Simulation summary

Formula	Space group	System	Functional	Result
CaRuC	P4/nmm, No. 129	-	MS-B86bl	calculated band gap 0.00 eV
Al$_4$B$_2$N$_4$AsP	Cm, No. 8	-	r2SCAN+D3(BJ)-ATM	lowest optical phonon at the zone centre (negative if imaginary) 166.2 cm⁻¹; mean electronic relative permittivity 6.353; long-wavelength refractive index (mean over directions) 2.521
TiMoFe2As4	Pm	on the lattice of CrMoFe2As4	GGA-PBEsol	net magnetic moment 0.34 μB/atom
AgZnIn2	R-3m	+1.2% biaxial strain in the (0001) plane	r2SCAN meta-GGA	lattice constant a 3.327 Å; lattice constant c 26.17 Å; density 8.002 g/cm³; mean distance to the nearest neighbour 2.897 Å; shortest distance from Ag to its first shell of neighbours 2.925 Å; longest distance from Ag to its first shell of neighbours 3.327 Å
LaHgSbS	R$\bar{3}$m, No. 166	(0001) biaxial strain, ε = -2.4%	PET-OMat-S+D3(BJ) (machine-learned potential)	energy relative to the unstrained cell 12.18 meV/atom; mean in-plane stress, positive in tension -3.036 GPa
Hf$_3$ZrS$_5$Se$_3$	P3m1, No. 156	-	r2SCAN+D3(BJ)	formation energy -1.77 eV/atom
W3Ag2Ni	P4/mmm	on the lattice of W3Ir2Ni	HSE06 hybrid DFT	density of states within about 0.2 eV of the Fermi level 0.764 states/eV per atom; shear modulus (Hill average) 81.35 GPa; Young's modulus (Hill average) 223.9 GPa; elastic constant C11 351.9 GPa; elastic constant C12 256.4 GPa; elastic constant C13 279.8 GPa
BaGdS$_2$	R$\bar{3}$m, No. 166	(0001) biaxial strain, ε = -1.2%	r2SCAN meta-GGA	net magnetic moment 1.77 μB/atom